We ran r2SCAN on YMnCo4 (Cmmm) and found that its E_form is -0.1 eV/atom.

When BaHfF6 (Cmme) is calculated with r2SCAN, the E_form is -4.2 eV/atom.

When Mo7O(P2O7)6 (Pm, #6) is calculated with r2SCAN+U, the E_form is -2.3 eV/atom.

When the lithium iron chromium fluoride LiFeCrF6 (P4_2nm, #102) is calculated with PBE, the E_form is -2.5 eV/atom.

When β-PtI2 (spin-unpolarized) is calculated with r2SCAN+rVV10, the E_form is -0.2 eV/atom. When PtI2 (phase not stated) is measured, the formation enthalpy is -17 kJ/mol (298.15 K).

We ran r2SCAN on LiCeIr (Pnma) and found that its E_form is -0.5 eV/atom.

We ran r2SCAN on the lithium cerium nickel arsenide LiCeNi4As4 (Cmmm, #65) and found that its E_form is -0.6 eV/atom.

When PNH3F (P2_1/c, #14) is calculated with r2SCAN+D4, the E_form is -0.7 eV/atom.

When the magnesium ruthenium oxide MgRu2O6 (P312, #149) is calculated with r2SCAN, the E_form is -1.5 eV/atom.

We ran r2SCAN+rVV10 on ZnIn2S4 (I-42d) and found that its E_form is -0.8 eV/atom.

We ran r2SCAN+D4 on Te2Cl (P-1, #2) (spin-unpolarized) and found that its E_form is -0.2 eV/atom.

We ran r2SCAN on Ca2Fe2SbO8 (C2) and found that its E_form is -2.1 eV/atom.

We ran r2SCAN+U on the magnesium indium titanium oxide MgIn2TiO6 (Pmmn, #59) and found that its E_form is -2.6 eV/atom.

When Cu2ZnGeSe4 (Pmn2_1, #31) is calculated with r2SCAN, the E_form is -0.4 eV/atom.

We ran PBE+D3 on NH4SF3 (P-1, #2) and found that its E_form is -1.0 eV/atom.

We ran r2SCAN on RbBe2F5 (R3) and found that its E_form is -3.4 eV/atom.

When the zirconium tantalum osmium silicide ZrTaOs2Si2 (Pmn2_1, #31) is calculated with r2SCAN, the E_form is -0.7 eV/atom.

When the chromium boride Cr3B4 (Immm, #71) is calculated with PBE, the E_form is -0.5 eV/atom. When it is measured, the formation enthalpy is -281.2 kJ/mol (orthorhombic, 298 K).

We ran r2SCAN+D4 on AsCl3 (R-3) and found that its E_form is -0.9 eV/atom.

When the zinc gold fluoride ZnAuF5 (P-1, #2) is calculated with r2SCAN, the E_form is -1.8 eV/atom.

We ran r2SCAN+rVV10 on the hafnium vanadium telluride Hf3VTe2 (C2/m, #12) and found that its E_form is -0.5 eV/atom.

When LuNi (Cmcm) is calculated with r2SCAN, the E_form is -0.5 eV/atom. Measurements on LuNi (phase not stated) find a formation enthalpy of -95 kJ/mol (298 K, high temperature calorimetry).

We ran r2SCAN on MgH(BH4) (P212121) and found that its E_form is -0.2 eV/atom.

When 1T-FeI2 is calculated with PBE, the E_form is -0.1 eV/atom. In experiments on it, the formation enthalpy is -104.6 kJ/mol (C6, 298 K).